{"formula": "ZnNi2ZrO5", "sg": "Pc", "xc": "r2SCAN+U", "density [g/cm³]": 6.21, "energy above competing phases [meV/atom]": 60}
{"formula": "Cu4BeO5", "sg": "#119", "xc": "r2SCAN+U", "density [g/cm³]": 5.74, "energy above competing phases [meV/atom]": 22}